formula & space group & theory & result \\
\hline
U3Fe4Ge4 & Immm, no. 71 & DFT-r2SCAN & shortest Fe–Fe distance 2.44 angstrom; shortest Ge–Ge distance 2.50 angstrom; minimum iron–germanium bond distance d_min 2.51 angstrom; minimum uranium–germanium bond distance d_min 2.93 angstrom; minimum uranium–iron bond distance d_min 2.97 angstrom \\
LaNiZn & C2/m, no. 12 & DFT-r2SCAN & minimum nickel–zinc bond distance d_min 2.54 angstrom; minimum lanthanum–nickel bond distance d_min 2.88 angstrom \\